Calculated properties

| formula | case | theory | remark | result |
|---|---|---|---|---|
| W(NtBu)2(NMe2)2 adsorbed on bare TiN(111), ending in Ti | coverage 0.68 per nm², reacted: split into WC10H24N3 (on Ti), C2H5N (on Ti) and H (on Ti), 1 W-N and 1 C-H bonds opened | vdW-DF2 | the same calculation in r2SCAN+rVV10 missed its lab check; other products may be lower | reactive adsorption energy from the gas (negative if exothermic) -5.56 eV |
| gaseous Al(iPr)Cl2 | name: dichloro(isopropyl)aluminium | binary-encounter-Bethe (BEB) theory on G0W0 levels//ωB97X-D3(BJ) | not checked against measurements | total electron-impact ionization cross section at 100 eV 17.5 Å²; total electron-impact ionization cross section at 200 eV 13.5 Å²; total electron-impact ionization cross section at 500 eV 7.71 Å²; total electron-impact ionization cross section at 1000 eV 4.62 Å² |
| uncovered (111) face of silver | Zn atom (in C2H5Zn; bonded to C, and to 3 Ag of the surface) of the adsorbed product of the step ZnEt2 → ZnEt* + Et*, adsorbed at an areal density of 0.87/nm² | RPBE ΔSCF on r²SCAN+rVV10 geometries | not checked against measurements; the product may have lower forms | core-level Zn 2p3/2 binding-energy shift (relative to Zn bonded to 2 C in gaseous ZnEt2, after adding the adsorbate-free surface's work function) -2.56 eV |
| the aqueous equilibrium [TaO(OH)3(H2O)2] + C5H9NO2 ⇌ [Ta(C5H9NO2)(OH)5] + H2O | ligand, in any protonation state: L-prolinate | ωB97M-V/SMD//B3LYP-D4 with no outer waters | not checked against measurements, and ωB97M-V/SMD's mean absolute error on binding constants is 9.3 log units | log10 of the equilibrium constant at 25 °C 3.4; standard Gibbs energy of reaction at 25 °C -19.2 kJ/mol |